Simulation summary

With DFT-LDA, we obtain for Co2Si (P-62m) a magnetic moment per atom of 0.4 μB/atom. Calculations on CdPtF6 (P-31c) with SevenNet-0 (machine-learned potential) (remark: without LO-TO splitting) yield a top zone-centre optical mode of 586 1/cm. With GLLB-SC, we obtain for Ca1 F4 H2 (#70) a CBM effective mass of 0.64 m0. Calculations on Cd2 S1 Se3 Zn2 (#113) with B3PW91 yield a R(589 nm) of 19.31 %, a 589 nm refractive index of 2.568, an imaginary refractive index (589 nm) of 0.002, a 193 nm refractive index of 3.060 and an imaginary refractive index (193 nm) of 1.596. Calculations on Co4 Ni1 Pd3 (#6) with DFT (r2SCAN) yield a calculated band gap of 0.0 eV. Calculations on MgNi2TaO6 (R3) with DFT (PBEsol) yield a cell volume per atom of 10 Å^3/atom. Calculations on Ge1 Mg1 O5 Sn1 (#15) with DFT-LDA yield a calculated band gap of 2.1 eV. Calculations on Ag1 Al1 S2 (#38) with PET-OMat-S (machine-learned potential) yield a ΔE_f of -0.6 eV per atom. Calculations on Ag4 Li1 (#71) with r²SCAN+rVV10 yield a cell volume per atom of 16 Å^3/atom. With HISS, we obtain for scheelite-type SrMoO4 (I41/a) a CBM effective mass of 2.37 m0. With DFT (PBEsol), we obtain for Cd1 Pb4 S3 Se2 (#139) (uniaxial strain ∥ [001]: -2.4%) a cell volume per atom of 25 Å^3/atom. With hybrid DFT (HSE06), we obtain for Ag7 Bi3 (#12) a near-Fermi-level density of states (DOS, window half-width ≈ 0.2 eV) of 0.304 states/eV per atom.